Simulation summary

Task: estimate the r2SCAN+rVV10 result for the etch step (*O)3GeF + H2O(g) → (*O)2GeF(OH) + *OH (H2O breaking the Ge-O back bond; Ge in place of the reacting Si atom) on (101) surface of α-cristobalite SiO2 with a single-silanol density of 4.9 nm⁻² (1.63 nm² surface cell) (remark: charges from the smooth valence density).
Answer: total Bader charge Q of the gas-derived atoms in the TS structure 0.07 e and net charge of the gas-derived atoms from Bader analysis of the adsorbed product state 0.09 e

Q: What does BEEF-vdW on rescaled rev-vdW-DF2 geometries give for O diffusion away from the bulk at the Si-terminated IrSi(011) surface (axes b < a < c, 1.3 O atoms/nm², from its most stable site up to 2.15 Å deep to that on the surface) (remark: not checked against measurements)?
A: The energy barrier for the entire pathway, neglecting zero-point vibrational energy is 0.80 eV.

Q: What does r2SCAN + Boltzmann transport with a constant mean free path give for AlZr3N (Cmcm, #63) (r2SCAN-optimized geometry with lattice parameters a < c < b) (remark: this method missed its lab check; so anisotropic that a polycrystal's value can lie far from the mean)?
A: The nH(295 K) from the magnitude of the mean Hall coefficient is 1.46 ×10²² cm⁻³ and the Hall mobility at 295 K divided by the mean free path in nm is 2.71 cm²/(V s).

Q: What does PBEsol give for zinc-blende GeSi (assuming an ordered atomic arrangement)?
A: The d_Si–Ge (4 nearest Ge) is 2.41 Å and the harmonic silicon–germanium stretch constant for the 4 closest germanium atoms is 7.2 eV/Å².